Simulation summary

Formula  Space group  System  Functional  Remark  Result
gallium orthotantalate (GaTaO4)  I41md, tetragonal  -  MACE-MPA-0 (machine-learned potential)  -  stiffness matrix element C44 94.10 GPa; Hill-averaged Poisson ratio 0.292; longitudinal acoustic velocity (polycrystalline average) 6.391 km s⁻¹; vt (polycrystal) 3.465 km s⁻¹; θD from the mean sound velocity 514.1 K
Pd3As  P1, triclinic  neutral arsenic vacancy, 32-atom simulation cell  DFT-r2SCAN  -  average outward relaxation of the first-neighbor shell around the defect -0.074 angstrom; maximum displacement of a host atom from its unrelaxed position 0.271 angstrom
copper(II) aluminate spinel  -  rhenium substitutional on aluminum, 1/8 substitution  DFT-r2SCAN  -  DOS near EF (about ±0.4 eV) 0.316 states/eV per atom; spin polarisation in the vicinity of the Fermi level -42.40 %; net spin magnetic moment per cell 4.224 μ_B; largest atomic spin magnetic moment 1.327 μ_B
Cd7S2Te5  R3m  neutral Te vacancy (site 4 of 5), 42-atom cell, from the pure elements  DFT-r2SCAN  -  defect formation enthalpy ΔHf 2.73 eV
Ag2FeLa5  -  slab cut parallel to the (010) plane, film thickness ~12 Å, plane indexed on the ordered lattice, Y replacing the outermost La atoms  DFT (LDA)  -  DOS near EF (about ±0.2 eV) 1.079 states/eV per atom
Ta2PtAl3  R-3m  -  GAM  -  DOS near EF (about ±0.4 eV) 0.474 states/eV per atom
CsCuC2  P42/mmc  -  r²SCAN+D3(BJ)-ATM  -  calculated largest gap near EF 1.778 eV; calculated HOMO-LUMO energy gap ΔEHL 1.778 eV
MnCa2I6  P-31m, trigonal  -  SOGGA  -  largest atomic spin magnetic moment 4.373 μ_B
LaAu2Ge2  Fmmm  -  DFT-HSE06  -  DOS near EF (about ±0.4 eV) 0.223 states/eV per atom
B1 cadmium(II) selenide  -  platinum substitutional on cadmium, 1/27 substitution  PET-OMat-S (machine-learned potential)  -  substitutional energy 0.89 eV
TaMo2CN2  P-6m2  (11-20) surface, 8.7 Å film  r²SCAN+SOC  doubtful: it includes the strain energy of another functional's geometry  specific surface energy 3.05 J/m2
Na2ZrTeO6  R-3  (11-20) surface, 5.5 Å film  DFT-r2SCAN  -  specific surface energy 1.20 J/m2
PtIrTi  P63/mmc, hexagonal  -  MACE-MPA-0 (machine-learned potential)  -  stiffness matrix element C44 70.11 GPa; Hill-averaged Poisson ratio 0.361; longitudinal acoustic velocity (polycrystalline average) 4.712 km s⁻¹; vt (polycrystal) 2.200 km s⁻¹; θD from the mean sound velocity 298.6 K
InBiSb2Se6  Cm, monoclinic  -  r²SCAN+D3(BJ)  -  mean atomic volume 27.3 Å^3/atom
RhLaP  I41md, tetragonal  yttrium substitutional on lanthanum, 1/10 substitution  DFT-HSE06  -  DOS near EF (about ±0.4 eV) 0.394 states/eV per atom
YOs2Si2  I4/mmm  (100) surface, 6.2 Å film  DFT-r2SCAN  -  specific surface energy 2.59 J/m2
W2P3(100) surface  C2/m, monoclinic  slab thickness = 10.4 Å  HSE12s  -  DOS near EF (about ±0.2 eV) 0.294 states/eV per atom
Bi2Pd9Pt  P4/mmm, tetragonal  neutral bismuth self-interstitial, 24-atom simulation cell  DFT-r2SCAN  -  DOS near EF (about ±0.4 eV) 0.713 states/eV per atom
Ti2HfC2N(110) surface  I4mm, tetragonal  slab thickness = 6.6 Å  DFT-HSE06  -  DOS near EF (about ±0.2 eV) 0.206 states/eV per atom
quaternary Heusler SnCoRhMn(110) surface  -  slab thickness = 8.6 Å  MS-B86bl  -  total magnetic moment per atom 1.31 μ_B/atom
CuZnBi  F-43m  neutral Zn-on-Bi antisite, 24-atom cell, from the pure elements  DFT-r2SCAN  -  defect formation enthalpy ΔHf 0.12 eV
Cu3TeS3F  R3m, rhombohedral  neutral copper self-interstitial, 32-atom cell, μi = μi(pure element)  MACE-MPA-0 (machine-learned potential)  -  defect formation enthalpy ΔHf 0.63 eV
Ti4C2AsSe  P-6m2  neutral Ti vacancy (site 2 of 2), 32-atom cell  DFT-r2SCAN  -  average outward relaxation of the first-neighbor shell around the defect 0.124 angstrom; maximum displacement of a host atom from its unrelaxed position 0.126 angstrom
CaKRbH4(100) surface  I4mm, tetragonal  slab thickness = 6.6 Å  DFT-PBEsol  -  calculated E_gap 2.88 eV
SnGaHf4N2  P-6m2, hexagonal  -  r²SCAN-L  doubtful: it includes the strain energy of another functional's geometry  heat of formation -1.11 eV per atom
Ga3In3P2As4  P3m1, trigonal  silicon substitutional on indium (next to 4 P), 1/9 substitution  PET-OMat-S (machine-learned potential)  -  substitutional energy 0.50 eV
AgRbH2Br4(100) surface  I222, orthorhombic  slab thickness = 9.2 Å  HISS  -  ionization potential 6.65 eV
InTi3  P4/mmm, tetragonal  -  r²SCAN+rVV10+SOC  -  mean atomic volume 17.9 Å^3/atom
Al3Sc3SiN5  Cm, monoclinic  two widely spaced dopants  optB88-vdW  -  calculated HOMO-LUMO energy gap ΔEHL 0.000 eV
WSTe  -  bismuth substitutional on tellurium in a sheet, 1/12 substitution  TM  doubtful: it includes the strain energy of another functional's geometry  substitutional energy 1.57 eV
Cr2TiW2N5  P3m1  B substituting for N (site 1 of 5), 1 in 20  DFT-r2SCAN  doubtful  DOS near EF (about ±0.4 eV) 0.382 states/eV per atom; spin polarisation in the vicinity of the Fermi level 10.12 %; net spin magnetic moment per cell 1.375 μ_B; largest atomic spin magnetic moment 2.847 μ_B
Sn6In5(110) surface  C2/m, monoclinic  slab thickness = 5.4 Å  DFT-r2SCAN  -  specific surface energy 0.35 J/m2